DFT results

SnGeSe2, atomically thin sheet, +2.4% in-plane biaxial strain / PW91 (remark: doubtful) / VBM depth below vacuum 5.08 eV
SbBiSeTe2, sheet / DFT-HSE06 (remark: doubtful) / VBM depth below vacuum 5.42 eV
lead(II) oxide, atomically thin sheet / PBE0@PBE / VBM depth below vacuum 5.77 eV
bismuth telluride, atomically thin sheet / LAK / VBM depth below vacuum 5.63 eV
VCrCl6, atomically thin sheet, -1% in-plane uniaxial strain perpendicular to the shortest lattice vector / DFT-PBE / VBM depth below vacuum 6.04 eV
Al6Se5S, atomically thin sheet / DFT (LDA) / VBM depth below vacuum 5.80 eV
HfZrSe3Te, atomically thin sheet, -0.5% in-plane biaxial strain / DFT-r2SCAN / VBM depth below vacuum 5.01 eV
GeSnS4, atomically thin sheet / DFT-r2SCAN / VBM depth below vacuum 6.76 eV
indium monoselenide, atomically thin sheet / DFT-HSE06 / VBM depth below vacuum 5.85 eV
WMoS4, atomically thin sheet, -1% in-plane uniaxial strain perpendicular to the shortest lattice vector / DFT-r2SCAN / VBM depth below vacuum 6.02 eV
antimony trioxide, atomically thin sheet / PBE0@PBE / VBM depth below vacuum 6.81 eV
chromium oxybromide, atomically thin sheet / DFT-HSE06 / VBM depth below vacuum 6.95 eV
Sc2PCl2I, atomically thin sheet, +3% in-plane biaxial strain / HSEsol / VBM depth below vacuum 5.24 eV
Sn2PtSSe5, sheet / PBE0@PBE (remark: doubtful) / VBM depth below vacuum 6.57 eV
InGaS2, atomically thin sheet / DFT-PBEsol (remark: doubtful) / VBM depth below vacuum 6.19 eV
PtZrTiS6, sheet / PBE+rVV10L / VBM depth below vacuum 6.10 eV